Simulation summary

## initially bare Ag(111), after adsorbing 6.9 S per nm², 0.86 nm² cell
r²SCAN+rVV10 results
remark: a rebuilt layer, which a real surface needn't reach
q_Ag from Bader analysis before modification, averaged over surface Ag that will bond to 1 added S: 0.01 e
post-modification mean Bader charge of surface Ag bound to 1 added S: 0.13 e
pre-modification average Ag–Ag back-bond distance (bonds that remain unbroken) at surface Ag sites that bind 1 added S: 2.880 angstrom
mean interatomic distance along intact Ag–Ag back bonds in the modified surface, for surface Ag binding 1 added S: 2.897 angstrom

## Ge(100)-(2×1), with one Cl on each dimer atom, after replacing 0.8 Cl per nm² by F, 1.28 nm² cell
r²SCAN+rVV10 results
q_Ge from Bader analysis before modification, averaged over surface Ge that will bond to 1 added F: 0.52 e
post-modification mean Bader charge of surface Ge bound to 1 added F: 0.72 e
pre-modification average Ge–Ge back-bond distance (bonds that remain unbroken) at surface Ge sites that bind 1 added F: 2.473 angstrom
mean interatomic distance along intact Ge–Ge back bonds in the modified surface, for surface Ge binding 1 added F: 2.472 angstrom

## hydroxylated α-Al2O3(1-102), with 4.1 terminal OH and 4.1 bridging OH per nm², after adsorbing 6.6 HCl per nm², 1.22 nm² supercell
r²SCAN+rVV10 results
remark: a rebuilt layer, which a real surface needn't reach; the starting surface has a lower form
q_O from Bader analysis before modification, averaged over surface O that will bond to 1 added H: -1.63 e
post-modification mean Bader charge of surface O bound to 1 added H: -1.48 e
pre-modification average O–Al back-bond distance (bonds that remain unbroken) at surface O sites that bind 1 added H: 1.871 angstrom
mean interatomic distance along intact O–Al back bonds in the modified surface, for surface O binding 1 added H: 1.950 angstrom

## initially unpassivated 4H-SiC(11-20) with 29.8 nm⁻² adsorbed O, 1.07 nm² supercell
r²SCAN+rVV10 results
remark: a rebuilt layer, which a real surface needn't reach
q_Si from Bader analysis before modification, averaged over surface Si that will bond to 1 added O: 2.89 e
post-modification mean Bader charge of surface Si bound to 1 added O: 2.93 e
pre-modification average Si–C back-bond distance (bonds that remain unbroken) at surface Si sites that bind 1 added O: 1.888 angstrom
mean interatomic distance along intact Si–C back bonds in the modified surface, for surface Si binding 1 added O: 1.938 angstrom